tetragonal rutile SnO2, relaxed from Imma by rigid-ion Morse (force field) → C44 125.5 GPa, energy relative to the rutile phase 0.000 meV per atom; vs measured: C44 = 103.1 GPa (cassiterite (rutile structure), 298 K)
PtSe in P4_2/mmc by SCAN → computed E_g (direct) 0.416 eV
theta-Al2O3, -1.6% (001) biaxial strain by rigid-ion Morse (force field) → E_strained − E_unstrained 4.201 meV per atom, average in-plane stress (tensile positive) -4.428 GPa
Al3PAs2 in P6_3mc by GFN1-xTB (tight binding) → G_VRH 31.00 GPa, modulus of elasticity (Hill average) 80.76 GPa, C11 113.4 GPa, C12 52.40 GPa, C13 36.11 GPa, C33 137.2 GPa
GeHf2N4 in Pm by SevenNet-0 (machine-learned potential) (remark: without LO-TO splitting) → highest phonon wavenumber at q = 0 (without LO–TO splitting) 823 cm⁻¹
CsCl-type FeTi, +3.6% (001) biaxial strain by PBE → ⟨v_F⟩ 3.825 10⁵ m/s, E_strained − E_unstrained 43.15 meV per atom, average in-plane stress (tensile positive) 13.82 GPa
WMoN2 in P-3m1 by PET-OMat-S (machine-learned potential) → average volume per atom 10.1 A^3/atom
Al2BN3 in P3m1, 8 GPa by r²SCAN (remark: doubtful) → m_e* 0.66 m_e